DFT results

LiInO2 in Pmm2 was studied in r2SCAN, where its net spin moment equals 0.00 μB per atom. Within r²SCAN+rVV10, NiIn8Se7 in R3m is found to have a net spin moment of 0.00 μB per atom. BiAlZr6Na in #129 was studied in r2SCAN, where its net spin moment equals 0.00 μB per atom. Within r²SCAN+rVV10, RhSbS in #29 is found to have a net spin moment of 0.00 μB per atom. Within r²SCAN+rVV10, ReBr4 in C2/m is found to have a net spin moment of 0.00 μB per atom. Within r2SCAN, AlCuCa in #57 is found to have a net spin moment of 0.00 μB per atom. Within r2SCAN, Zn20Au6Ag53Ir in #160 is found to have a net spin moment of 0.00 μB per atom. Ca2OSe in Pmmm was studied in HSEsol, where its net spin moment equals 0.00 μB per atom. AgY4Na3Se4S4 in #8 was studied in r2SCAN, where its net spin moment equals 0.00 μB per atom. Ni16Ta6Ge3Si4 in #139 was studied in r2SCAN, where its net spin moment equals 0.00 μB per atom. BeSrBa2O4 in #15 was studied in r²SCAN+rVV10, where its net spin moment equals 0.00 μB per atom. Within r²SCAN+rVV10, Sc7Tl2N6 in #194 is found to have a net spin moment of 0.00 μB per atom.